Simulation summary

| compound | symmetry | system | theory | result |
|---|---|---|---|---|
| Cd3HgSe4 | Pm | In substituting for Cd (site 1 of 3), 1 in 12 | DFT-LDA | calculated gap between filled and empty levels 0.000 eV |
| orthorhombic cadmium monoxide | Pmmn | - | DFT-LDA | calculated gap between filled and empty levels 0.000 eV |
| Na2TaBiO6 | R3 | Hg substituting for Na (site 2 of 2), 1 in 8 | BLYP | calculated gap between filled and empty levels 0.000 eV |
| triclinic SiGe | P1 | neutral vacant Ge site (Va<sub>Ge</sub>) (site 3 of 7), 28-atom host supercell | DFT-LDA | calculated gap between filled and empty levels 0.000 eV |
| monoclinic AlIn<sub>2</sub>PSb<sub>2</sub> | Cm | Mg substituting for Al (Mg<sub>Al</sub>) (next to 2 P and 2 Sb), 1/6 substitution | DFT-LDA | calculated gap between filled and empty levels 0.000 eV |
| trigonal InBi<sub>2</sub>Sb<sub>3</sub>Te<sub>9</sub> | P3m1 | Pb substituting for Bi (Pb<sub>Bi</sub>) (site 1 of 2), 1/6 substitution | HSE06+D3(BJ) | calculated gap between filled and empty levels 0.000 eV |
| Ca2LaAgF8 | I4/mmm | neutral Ca vacancy, 24-atom cell | ωB97X | calculated gap between filled and empty levels 8.175 eV; net spin moment of the cell 2 μB; largest spin moment on one atom 0.726 μB |
| In4TeSe2S | Pm | Pb substituting for In (site 4 of 8), 1 in 16 | DD-RSH-CAM | calculated gap between filled and empty levels 0.000 eV |
| rhombohedral manganese chromium gallium sulfide (Mn<sub>2</sub>Cr<sub>3</sub>GaS<sub>8</sub>) | R-3m | neutral vacant Cr site (Va<sub>Cr</sub>), 28-atom host supercell | r2SCAN meta-GGA | calculated gap between filled and empty levels 0.000 eV |
| In5GaNAs5 | P1 | neutral Ga-on-In antisite (site 5 of 5), 24-atom cell | HSE06 hybrid DFT | calculated gap between filled and empty levels 0.061 eV |
| rhombohedral indium gallium aluminum arsenide (In<sub>2</sub>Ga<sub>3</sub>Al<sub>3</sub>As<sub>8</sub>) | R3m | C substituting for As (C<sub>As</sub>) (site 5 of 8), dopant: C, 12.5% | HSE06 hybrid DFT | calculated gap between filled and empty levels 0.000 eV |
| InMnVF6 | P312 | neutral F vacancy, 27-atom cell | PBE0 | calculated gap between filled and empty levels 0.891 eV; net spin moment of the cell 22 μB; largest spin moment on one atom 4.440 μB |